Calculations on the mean spectrum of 8 random O atoms in a-InGaZnO (In:Ga:Zn = 5:1:3) (pristine, quenched model 5, 1 eV broadening, energies calibrated against the measured ZnO peak) with r2SCAN with a full core hole (remark: not checked against measurements; a learned potential made the glass) yield a X-ray absorption cross section at the single peak of the oxygen K edge of 0.88 Mb.
Calculations on the gas-phase oxidative addition Rh(C2H4)2(acac) + SiH2Cl2 → Rh(SiH2Cl)(C2H4)2(acac)Cl (acac: acetylacetonate) with ωB97X-D3(BJ) yield an activation entropy ΔS‡ at 298 K and 1 bar for the singlet pathway from isolated reactants of -185.5 J/(mol K) and a vibrational zero-point component of Δ‡H on the singlet PES referenced to the separated reactants of 5.1 kJ/mol.
Calculations on near-interface oxygen vacancy in a-La2O3/a-SiO2 (0.3 Å from interface 1 in a-SiO2, coordinated by 2 La and 1 Si) with HSE (remark: one site in one model; not converged with the cell's size; this method missed its lab check) yield an effective U for charge state +1 of -0.60 eV.
With LAK on r2SCAN geometries, we obtain for a Ga atom (neighbours O at 1.89, 1.90, 1.91, 1.92 and 1.99 Å; nearest metal Ga at 2.76 Å; 4.85 Å from the defect) at an O vacancy holding one H (charge 0; as H on metal; the missing O was bonded to 3 Ga; nearest metals Ga at 2.0 Å, Ga at 2.1 Å, Ga at 2.1 Å, Ga at 3.0 Å and Ga at 3.2 Å) in Ga2O3 (amorphous) (remark: a learned potential made the glass; this form is never the stable one in HSE06) a spin-up minus spin-down s-electron count in the atomic PAW sphere of 0.001 electrons, a p-orbital spin population in the atom's PAW sphere of 0.002 electrons and an on-site d spin population (PAW sphere) of 0.005 electrons.
With r²SCAN, we obtain for an O vacancy in the interfacial region of orthorhombic Hf0.5Zr0.5O2(100) on amorphous Al2O3 (a-Al2O3 side, 0.1 Å from interface 2, local coordination 2 Al + 1 Hf + 1 Zr) (remark: one site in one model; a lower structure may be missing; the same calculation in HSE06 missed its lab check) an effective U for charge state +1 of -0.20 eV.
Calculations on a short-circuited capacitor of tetragonal P4mm BaTiO3(001) with O-terminated IrO2(110) electrodes (11 cation planes thick, ending in BaO, rutile IrO2 strained to fit the film, single domain) with r2SCAN+rVV10 (remark: not checked against measurements) yield a minimum principal strain of the electrode matched to the film (tensile positive) of -1.3 % and a maximum principal strain of the electrode matched to the film (tensile positive) of -1.3 %.
Calculations on the reaction N-H* + AlMe3 → N-AlMe2* + CH4 (first ligand exchange) on TiN(111) where the next N layer is entirely NH (surface supercell of 0.93 nm²) with r2SCAN+rVV10 (remark: not checked against measurements) yield a ΔE_ads before reaction (negative if bound) of -1.00 eV, an E_rxn (separated products vs. separated reactants) of -1.94 eV, a reaction energy from separated reactants to adsorbed products, before desorption of -2.13 eV and an E_des of the gaseous product of 0.19 eV.
With ωB97M-V/SMD//B3LYP-D4, we obtain for the aqueous cleavage of the Si-Si bond of SiF3-SiH2BH3⁻ (a cluster model of boron-doped silicon) by water (associative reaction in pure water with 3 more waters included explicitly) (remark: this method missed its lab check; a lower path may exist) a gas-phase electronic energy component of the Gibbs free energy of activation at 25 °C of 136.4 kJ/mol, a continuum solvation correction ΔΔG_solv to the free-energy barrier at 25 °C of -38.9 kJ/mol, a ΔZPVE term in ΔG‡ (25 °C) of -1.4 kJ/mol, a thermal contribution to the activation enthalpy (excluding zero-point energy) at 25 °C of -2.8 kJ/mol and a ΔG‡ − ΔH‡ at 25 °C (entropic term, −TΔS‡) of 51.2 kJ/mol.
With HSE06 on r2SCAN geometries, we obtain for an O atom (bonded to 2 In, 1 Ga and 1 Zn; 3.04 Å from the defect) at an O vacancy (charge 0; the missing O was bonded to 1 In and 2 Ga; nearest metals In at 1.4 Å, Ga at 1.8 Å, Ga at 2.3 Å, In at 3.5 Å and In at 3.5 Å) in a-InGaZnO (In:Ga:Zn = 3:1:1) (remark: such values missed their lab check; a learned potential made the glass; it may ionize in a larger cell) a C_Q (e²qQ/h) of ¹⁷O of -2.54 MHz.
Calculations on interstitial Cl in amorphous In-Ga-Zn oxide (In:Ga:Zn = 4:1:1) (mean over sites, Fermi level at the conduction band minimum, against ½Cl2) with HSE06 (relaxed in HSE06) (remark: a learned potential made the glass; not checked against measurements) yield an E_form, charge state -1 of -0.61 eV.
With HSE06 ΔSCF on r2SCAN+rVV10 geometries, we obtain for a surface Si atom (bonded to 3 N, and to Cl of the adsorbate; 0.3 Å below the adsorbate-free surface's top heavy atom) beside the adsorbed product of the step SiCl3* → SiCl2* + Cl* (earlier: Si2Cl6 dissociates at its bond to SiCl3; SiCl3 = trichlorosilyl) on bare (0001) face of beta-Si3N4 (surface concentration Γ = 0.67 nm⁻²) (remark: its lab check passed, but had no case like this; the surface is metastable, as it has a lower form; the product may have lower forms) a Si 2p3/2 BE (vs. E_vac of the adsorbate-free surface, one-point calibration to experiment) of 107.24 eV and a Si 2p3/2 binding energy shift relative to the substrate peak of 0.43 eV.
With RPBE ΔSCF on r2SCAN+rVV10 geometries, we obtain for a Cl atom (in Cl4W; bonded to W, and to Ir of the surface; one of 3 alike) of the adsorbed product of the step WCl5 → WCl4* + Cl* on adsorbate-free Ir (111) facet (surface concentration Γ = 0.98 nm⁻²) (remark: its lab check passed, but had no case like this; the product may have lower forms) a BE(Cl 2p3/2) relative to the Fermi edge with single-line experimental calibration of 198.68 eV.